| Formula | Case | Method | Remark | Mean cation Bader charge in cation plane 1 [e] | Mean cation Bader charge in cation plane 2 [e] | Mean cation Bader charge in cation plane 3 [e] | Mean cation Bader charge in cation plane 4 [e] | Mean cation Bader charge in cation plane 5 [e] | Mean cation Bader charge in cation plane 6 [e] |
|---|---|---|---|---|---|---|---|---|---|
| short-circuited Hf(0001)/Hf0.5Zr0.5O2(001)/Hf(0001) capacitor with a polar Pca2_1 film | 8 cation planes thick, ordered alloy, hcp Hf strained to fit the film, abrupt single-domain model, polarization counted from cubic fluorite, polarized from bottom to top, with one O moved from the film's outermost layer into the electrode at the bottom interface, one per 79 Å², neutral cell, planes counted from the interface that the polarization points away from | r²SCAN+rVV10 | not checked against measurements; the electrode is strained by up to 5.1% | 2.22 | 2.67 | 2.67 | 2.67 | 2.67 | 2.67 |
| short-circuited Mo(110)/HfO2(001)/Mo(110) capacitor with a polar Pca2_1 film | 8 cation planes thick, bcc Mo strained to fit the film, abrupt single-domain model, polarization counted from cubic fluorite, with 1/2 N added for each outermost cation at its top interface, polarized away from the top interface, planes counted from the interface that the polarization points away from | r²SCAN+rVV10 | not checked against measurements | 2.57 | 2.65 | 2.65 | 2.65 | 2.66 | 2.66 |
| short-circuited Ru(0001)/Hf0.5Zr0.5O2(111)/Ru(0001) capacitor with a polar Pca2_1 film | 6 cation planes thick, ordered alloy, hcp Ru strained to fit the film, abrupt single-domain model, polarization counted from cubic fluorite, polarized from bottom to top, with one O vacancy just under cation plane 6 from the bottom (by its place in the cubic fluorite), on a site that is fourfold in the bulk, one per 45 Å², neutral cell, planes counted from the interface that the polarization points away from | r²SCAN+rVV10 | not checked against measurements; the vacancy moved to another sort of site, and these values are for that one | 2.57 | 2.67 | 2.67 | 2.67 | 2.67 | 2.41 |
| short-circuited Ru(0001)/ZrO2(111)/Ru(0001) capacitor with a polar Pca2_1 film | 6 cation planes thick, hcp Ru strained to fit the film, abrupt single-domain model, polarization counted from cubic fluorite, with 1/2 O removed for each outermost cation at its top interface, polarized toward the top interface, planes counted from the interface that the polarization points away from | r²SCAN+rVV10 | not checked against measurements | 2.57 | 2.68 | 2.68 | 2.68 | 2.68 | 2.30 |